First-principles data

Crystal	System	Functional	Remark	Result
interstitial O in amorphous In-Zn oxide (In:Zn = 2:1)	mean over sites	HISS + transition-state theory with r2SCAN prefactors	a learned potential made the glass; not checked against measurements; it may sooner change its charge at most sites; a lower hop is often missed	log10 ν for the lowest-barrier move of the extra oxide ion, ν in s⁻¹, q = -2, at 100 °C -0.4; log10 ν for the lowest-barrier move of the extra oxide ion, ν in s⁻¹, q = -2, at 250 °C 3.4; log10 ν for the lowest-barrier move of the extra oxide ion, ν in s⁻¹, q = -2, at 400 °C 5.6
interstitial fluorine in amorphous indium gallium zinc oxide (In:Ga:Zn = 1:4:1)	mean over sites	HSE06 (relaxed in HSE06) + transition-state theory with r2SCAN prefactors	a learned potential made the glass; not checked against measurements; a lower hop is often missed; one hop doesn't show how mobile it is	log10 of the F jump frequency per second via the lowest-barrier path, q = -1, at 100 °C -2.0; log10 of the F jump frequency per second via the lowest-barrier path, q = -1, at 250 °C 2.3; log10 of the F jump frequency per second via the lowest-barrier path, q = -1, at 400 °C 4.7
H_O (one H on an O site) in amorphous In-Sn-Zn oxide with In:Sn:Zn = 1:1:1	mean over sites	DD-PBE0 + transition-state theory with r2SCAN prefactors	a learned potential made the glass; not checked against measurements; in r2SCAN it would probably ionise first at some sites	log10 rate constant (s⁻¹) at 100 °C for M–H → M′–H transfer over the lowest barrier, q = +1 -14.0; log10 rate constant (s⁻¹) at 250 °C for M–H → M′–H transfer over the lowest barrier, q = +1 -6.1; log10 rate constant (s⁻¹) at 400 °C for M–H → M′–H transfer over the lowest barrier, q = +1 -1.8
fluorine interstitial defect in a-In-Ga-O, In/Ga = 1/1	mean over sites	DD-PBE0 + transition-state theory with r2SCAN prefactors	a learned potential made the glass; not checked against measurements; a lower hop is often missed; one hop doesn't show how mobile it is	log10 of the F jump frequency per second via the lowest-barrier path, q = -1, at 100 °C -0.8; log10 of the F jump frequency per second via the lowest-barrier path, q = -1, at 250 °C 3.1; log10 of the F jump frequency per second via the lowest-barrier path, q = -1, at 400 °C 5.2
interstitial oxygen in amorphous indium gallium zinc oxide (In:Ga:Zn = 1:2:1)	mean over sites	HSE06 (relaxed in HSE06) + transition-state theory with r2SCAN prefactors	a learned potential made the glass; not checked against measurements; it may sooner change its charge at some sites; a lower hop is often missed	log10 ν for the lowest-barrier move of the extra oxide ion, ν in s⁻¹, q = -2, at 100 °C 1.1; log10 ν for the lowest-barrier move of the extra oxide ion, ν in s⁻¹, q = -2, at 250 °C 4.6; log10 ν for the lowest-barrier move of the extra oxide ion, ν in s⁻¹, q = -2, at 400 °C 6.5
O vacancy in amorphous In–Si–O with a cation ratio In:Si of 5:1	mean over sites	r2SCAN + transition-state theory	a learned potential made the glass; not checked against measurements	common logarithm of the vacancy jump frequency in s⁻¹ over the lowest barrier, charge state +2, at 100 °C 4.0; common logarithm of the vacancy jump frequency in s⁻¹ over the lowest barrier, charge state +2, at 250 °C 6.6; common logarithm of the vacancy jump frequency in s⁻¹ over the lowest barrier, charge state +2, at 400 °C 8.1